Calculated properties

Q: What does r2SCAN+U give for the (10-1) surface of FeTi2O5 (space group C2/c) (on: cation) (remark: with the H2O and NH3 split)?
A: The E_ads(H2O) − E_ads(NH3) on a metal or metalloid ion is -0.28 eV.

Q: What does DFT (r2SCAN) give for the Ba3SrCa2W2O12 (001) surface (space group P1, no. 1) (remark: with the H2O and NH3 split)?
A: The E_ads(H2O) − E_ads(NH3) on a metal or metalloid ion is -0.89 eV.

Task: estimate the DFT (r2SCAN) result for the (211) surface of Ca2Al2O5 (space group Ima2) (on: cation) (remark: with the H2O and NH3 split).
Answer: E_ads(H2O) − E_ads(NH3) on a metal or metalloid ion -0.98 eV

Q: What does r2SCAN+U give for the (100) surface of Ni2GeO4 (space group Fd-3m) (remark: with the H2O and NH3 split)?
A: The E_ads(H2O) − E_ads(NH3) on a metal or metalloid ion is -0.32 eV.

Task: estimate the DFT (r2SCAN) result for the Lu2Ru2O7 (211) surface (space group Fd-3m, no. 227) (on: cation) (remark: with the H2O and NH3 split).
Answer: E_ads(H2O) − E_ads(NH3) on a metal or metalloid ion 0.71 eV